[DFT-PBEsol] AsGa5P4 [I-4m2]: low-frequency dielectric constant = 13.2